Simulation summary

According to DFT (PBEsol), a neutral H interstitial in Ta4Al5 (I4/mmm) (27-atom cell, Ta-rich) has a formation energy of 0.07 eV. According to HISS, a 2D form of Pb$_{2}$CaBr$_{6}$ has an ionization potential of 8.00 eV. At the DFT (LDA) level, Hg$_{2}$Cd$_{4}$Mg$_{2}$AsTe$_{7}$ (P1, #1) (dopants on mutually distant sites) (remark: doubtful: it includes the strain energy of another functional's geometry) shows a pair binding energy (negative = bound) of -0.031 eV. According to DFT (PBEsol), nickel on the platinum site in PtBaP$_{2}$ (P2/m, #10) (on 1 of 8 sublattice sites) has a substitutional energy of 0.79 eV. According to DFT (r2SCAN), a thin film exposing the (010) face of InTi$_{2}$Hf$_{3}$ (film thickness ca. 13 Å, Miller indices {110} referred to the underlying tetragonal lattice) has a computed energy gap of 0.00 eV. According to DFT (PBEsol), barium on the strontium site in AlPd$_{2}$Sr (R$\bar{3}$m, #166) (on 1 of 8 sublattice sites) has an electronic density of states near the Fermi level (within about 0.4 eV) of 0.445 states/eV per atom. According to DFT (PBEsol), ScZrSi (P4/nmm) has a computed energy gap of 0.00 eV. According to DFT (LDA), neutral copper on the sulfur site (next to 3 Cu and 1 Zr) in a sheet of ZrCu$_{2}$S$_{3}$ (36-site supercell) (remark: doubtful) has a vacuum work function of 4.67 eV. According to hybrid DFT (HSE06), neutral lanthanum on the aluminum site in AlLa$_{2}$Mg (P4/mmm, #123) (relative to the pure elements, supercell of 32 atoms) (remark: doubtful: it includes the strain energy of another functional's geometry) has a formation energy of 1.25 eV. According to r2SCAN+SOC, selenium on the tellurium site in InZrTe (P4/nmm, #129) (on 1 of 8 sublattice sites) has an electronic density of states near the Fermi level (within about 0.4 eV) of 0.516 states/eV per atom. At the MACE-MPA-0 (machine-learned potential) level, Bi$_{2}$SrBa$_{2}$ (P$\bar{3}$m1, #164) shows an incompressibility of 18 GPa. At the hybrid DFT (HSE06) level, the (11$\bar{2}$0) facet of AlCuMg$_{2}$ (P6$_{3}$/mmc, #194) (film 10.9 angstroms in thickness) shows an electronic density of states near the Fermi level (within about 0.2 eV) of 0.287 states/eV per atom. According to DFT (r2SCAN), a neutral zirconium vacancy in WZrN (P4/nmm, #129) (24-site supercell) has an electronic density of states near the Fermi level (within about 0.4 eV) of 0.743 states/eV per atom. At the TASK level, a 2D form of GaAuBrI$_{3}$ (P1, #1) (N = 2 layers) (remark: doubtful) shows an ionization potential of 6.61 eV. According to r2SCAN+SOC, the (101) facet of Pt$_{4}$IrSc$_{5}$ (P4/mmm, #123) (film 12.8 angstroms in thickness) has a computed energy gap of 0.00 eV. At the PBEsol+DMFT level, a 2D form of Sn$_{2}$VS$_{6}$ (R$\bar{3}$, #148) (1L) shows a computed energy gap of 0.00 eV. At the WC level, CdMg4ZnTe6 (Cm) (remark: doubtful: it includes the strain energy of another functional's geometry) shows an E$_{mix}$ (ref. CdZn$_{5}$Te$_{6}$ and CdMg$_{5}$Te$_{6}$, both Cm) of 12.57 meV atom⁻¹. At the hybrid DFT (HSE06) level, Al5PAs2Sb2 (R3m) shows a computed largest E$_{g}$ near the Fermi energy of 1.241 eV and a computed E$_{gap}$ (HOMO-LUMO) of 1.241 eV. According to optB88-vdW, a neutral Ga vacancy in CsGaBr4 (Pnma) (24-atom cell) has a M$_{tot}$ per cell of 1.002 μB and a maximum site-projected spin moment of 0.352 μB. According to SevenNet-l3i5 (machine-learned potential), the point defect Pt_Ir in IrCrTi2 (P4/mmm, No. 123) (substitution level 1/8) has a substitutional energy of 0.24 eV. At the EV93 level, a (110) film of Ru3PtGeSi3 (about 11 Å thick, with V for the outermost Si) shows a vacuum work function of 4.10 eV. According to GAM, Ba2ScPd4Sn3 (P-4m2) has an electronic density of states near the Fermi level (within about 0.4 eV) of 0.673 states/eV per atom. At the DFT (r2SCAN) level, Ge$_{7}$Sb (R3m, #160) (remark: doubtful: the cell and its end members may not have kept one structure) shows an enthalpy of mixing ΔH$_{mix}$ with respect to pure R$\bar{3}$m antimony and R$\bar{3}$m germanium of 54.65 meV atom⁻¹. According to hybrid DFT (HSE06), a thin film exposing the (001) face of Mo (molybdenum) (~8 Å thick, outermost Mo replaced by Nb) has a computed energy gap of 0.00 eV. According to N12, Zn substituting for In (site 2 of 2) in Gd3InO6 (R-3) (1 in 4) (remark: doubtful: it includes the strain energy of another functional's geometry) has a substitutional energy of 2.63 eV. At the PET-OMat-S (machine-learned potential) level, hafnium on the titanium site (13-fold site) in CuMnTi$_{4}$ (P4/mmm, #123) (on 1 of 16 sublattice sites) shows a substitutional energy of 0.34 eV. At the hybrid DFT (HSE06) level, gold on the palladium site (next to 4 Hf and 8 Pd) in Pd$_{6}$HfSc (P4/mmm, #123) (on 1 of 24 sublattice sites) (remark: doubtful: the average over energy may be far from the value at the Fermi level itself, and can even change the other way) shows an electronic density of states near the Fermi level (within about 0.4 eV) of 0.135 states/eV per atom. At the v2-sregTM level, the (110) facet of InAgCa$_{2}$ (Fm$\bar{3}$m, #225) (film 7.9 angstroms in thickness) shows an electronic density of states near the Fermi level (within about 0.2 eV) of 0.752 states/eV per atom. According to AK13, Cu$_{2}$ZnSnSe$_{4}$ (CZTSe) (Fmm2, #42) has a median optical transition energy of 3.359 eV. At the hybrid DFT (HSE06) level, a 2D form of CaFAt shows a CBM depth below vacuum of 2.17 eV. According to mBEEF, Cu$_{2}$Pt$_{2}$Y (I4/mmm, #139) has an electronic density of states near the Fermi level (within about 0.4 eV) of 0.338 states/eV per atom. At the SCAN+rVV10 level, the (0001) facet of Au$_{6}$GeBi$_{2}$ (P$\bar{3}$m1, #164) (film 17.4 angstroms in thickness) shows an electronic density of states near the Fermi level (within about 0.2 eV) of 0.355 states/eV per atom.